DFT results

Compound	Space group	Method	Formation enthalpy [eV/atom]
trigonal GaGeSb	P-3m1, No. 164	PBEsol	-0.01